DFT results

| compound | space group | system | method | remark | result |
|---|---|---|---|---|---|
| Al₄GeC₄ | Pnnm | - | r2SCAN | - | net magnetic moment 0.0 μB/atom |
| Hf₂Ta₄Rh₅Ir₂Sb₇ | C2 | He at an interstitial site | r2SCAN | in a cell of 20 atoms | binding energy of one added He atom -0.58 eV; volume that one added He atom takes up 2.5 Å³ |
| Cs₂Sc₁₈S₂₁ | P-62m | - | r2SCAN+rVV10 | - | density 3.52 g/cm³; energy above competing phases 36 meV/atom; cohesive energy 5.58 eV/atom; states at Fermi level 0.39 per eV per atom |
| CaCeV₂O₈ | I-4m2 | - | HSE06 | - | net magnetic moment 0.0 μB/atom |
| Ba₄Zn₄Ge₁₉(101) | I-42m | - | r2SCAN | - | ionization energy 4.0 eV |
| Co3Ir7 | C2/m | - | r2SCAN | - | largest atomic moment 1.97 μB; magnetisation 0.00 T; size of the spin polarisation at Fermi level 0.00 %; lead of parallel spins over the best other order -44 meV per magnetic atom |
| Ni3Ti-type TiPt₃(0001) | - | slab: large | BEEF-vdW, on RPBE's structures | - | adsorption energy of H by BEEF-vdW -0.36 eV; adsorption energy of CO by BEEF-vdW -1.38 eV; adsorption energy of H less that of CO by BEEF-vdW 1.02 eV |
| Zr₃SiO₈ | I-42m | - | r2SCAN | - | depth of the self-trapped hole's level 1.40 eV; hole self-trapping energy 0.48 eV |
| Ni3Ga2GeSi3 | Cm | - | r2SCAN | - | bulk modulus 148 GPa |
| LiRuO2 | C2/m | (20-1) surface | r2SCAN | may be polar | surface energy 1.4 J/m2 |
| Y2TeSe | R-3m | compare: structure | BEEF-vdW | - | formation energy in BEEF-vdW -1.522 eV per atom; spread of the formation energy over BEEF-vdW's ensemble 0.175 eV per atom; spread of the energy above the lower structure in its try's report 10 meV per atom; share of the ensemble in which it lies below the lower structure in its try's report 0.00 % |
| NaTa₁₄Nb₄S₄ | P4/mmm | - | r2SCAN | - | mean surface energy of the equilibrium shape 0.74 J/m²; share of the equilibrium shape on its main form of face 74 %; flatness of the equilibrium shape 5.47; elongation of the equilibrium shape 1; sphericity of the equilibrium shape 0.59; formation energy of a 5 nm particle -0.257 eV per atom |
| TlIn₂O₃(OH)₃ | Pmn2₁ | - | HSE06+D3 | - | theoretical band gap 2.8 eV |
| Pd₆B | R-3 | - | r2SCAN | - | density 10.95 g/cm³; energy above competing phases 19 meV/atom; cohesive energy 4.58 eV/atom; states at Fermi level 0.46 per eV per atom |
| La18OTe35 | Pm | (001) surface | r2SCAN | on the OTe8 side of (001), N next to La, H to O | energy of NH3's fragments side by side in r2SCAN -0.58 eV |
| Fr₂PbO₂ | P-1 | F on the O site | derived from HSE06, and from the study of a defect (r2SCAN, against HSE06's band edges, with one trapped carrier's self-interaction removed) | - | formation energy of the ionised donor at the conduction-band bottom 1.59 eV |
| tetragonal GeAs(110) | - | - | r2SCAN | - | surface energy 0.5 J/m2 |
| PbAs₂O₆ | P-31m | - | r2SCAN | - | volume 13 Å³/atom |
| Th₂C(01-12) | P-3m1 | - | r2SCAN | - | work function 2.7 eV |
| CuGaTeS | Cc | - | r2SCAN | - | net magnetic moment 0.0 μB/atom |
| FePtAl₂(111) | P4/mmm | slab: large | learned potential, on a structure that it relaxed and DFT didn't | - | adsorption energy of O by a learned potential, on a structure that it relaxed and DFT didn't -1.36 eV |
| MnSnO₄ | P2₁/c | - | r2SCAN+rVV10 | - | theoretical band gap 1.5 eV |
| Y5Pd2Au | P4/ncc | - | r2SCAN | - | bulk modulus 66 GPa |
| chalcopyrite ZnSiAs2 | I-42d | - | HSE06 | - | net magnetic moment 0.0 μB/atom |